Calculated properties

r²SCAN+rVV10 run on a free-standing (100) film of 6 cation layers cut from θ (C2/m) Al2O3, indexed on a 11.8 × 2.9 × 5.6 Å cell, 2×1 cell, with 1 × (O replaced by 2 F) on each face per 33 Å² cell (remark: not checked against measurements) finished: surface stress along the 5.81 Å cell edge (tensile positive) = -0.40 N/m, surface stress τ transverse to the 5.81 Å unit-cell edge (τ > 0 tensile) = 0.45 N/m, magnitude of the surface shear stress along the 5.81 Å cell edge = 0.00 N/m